α-cristobalite SiO2(101) with 4.9 single silanols per nm², band of the rock of CH3 bonded to Si (the highest in wavenumber of 3 such; 3 modes per cell) at the reacting site before the step O-SiMe3* + Si2Cl6 → O-Si(SiCl3)Cl2* + SiMe3Cl (earlier: SiMe3(NMe2) binds at O-H and loses NMe2 as HNMe2; SiCl3 = trichlorosilyl), 1.6 nm² cell; r2SCAN+rVV10 (remark: not checked against measurements); absolute IR intensity A per cell (E-field perpendicular to the surface): 23 km/mol